formula  system  method  remark  reaction energy (from the free gas and the empty glass, negative if favourable) [eV]
amorphous TiO2  reaction Ti-O + NH3 → Ti-NH2 + H-O of one molecule with one Ti-O bond, lowest found in a search over such bonds  rev-vdW-DF2 on r2SCAN+rVV10 geometries  the same calculation in r2SCAN+rVV10 missed its lab check on reaction energies; a learned potential made the glass; the search is unsure in glasses with a metal; the attacked bond doesn't fully break  -0.15
a-SiC:H with 42 at.% H (modeled as Si40C44H60)  reaction Si-Si + HF → Si-F + H-Si of one molecule with one Si-Si bond, scission of a representative 2.48 Å Si–Si bond, attacked end attached to 3 C and 1 Si, leaving end to 3 C and 1 Si at 99°, 107° and 110° relative to the scissile bond  r2SCAN+rVV10  this method missed its lab check on reaction energies; the glass is a bond-switching model  0.05